DFT results

According to DFT (PBEsol), CsLuC$_2$O$_6$ in C2/c (-2% uniaxial strain along [100]) has a theoretical band-gap energy of 4.3 eV.
At the DFT (PBE) level, NiO$_2$ (nickel dioxide) in Fd$\bar{3}$m shows a theoretical band-gap energy of 1.1 eV.
Experimentally, unstrained LaCuOSe (ZrCuSiAs type, P4/nmm) has a band gap of 2.8 eV. At the WC level, LaCuOSe (lanthanum copper oxyselenide) in P4/nmm (-2% uniaxial strain along [100]) shows a theoretical band-gap energy of 1.4 eV.
At the DFT (PBEsol) level, a sheet of PbO (+1% uniaxial strain along a shortest lattice vector) shows a theoretical band-gap energy of 2.6 eV.